First-principles data

Crystal & Method & Electron barrier from the first layer into the second [eV] & Hole barrier from the first layer into the second [eV] & Calculated first layer's gap [eV] & Calculated second layer's gap [eV] \\
\hline
AlP–Al0.5Ga0.5As0.25P0.75 heterointerface, strained to GaP (001) & HSE06 + SOC & 0.304 & -0.525 & 2.204 & 1.983 \\
Hg0.625Cd0.375Se0.125Te0.875–Hg0.1875Cd0.8125Se0.1875Te0.8125 heterointerface, strained to CdTe (110) & HSE06 + SOC & 0.460 & 0.209 & 0.111 & 0.780 \\